Compound	Symmetry	Method	Δn(589 nm)	Photon energy at which the direct absorption coefficient reaches 1 μm⁻¹ [eV]
Ca5SbP2	I4/mcm, tetragonal	r2SCAN+rVV10 shifted to the HSE06 gap	0.188	1.19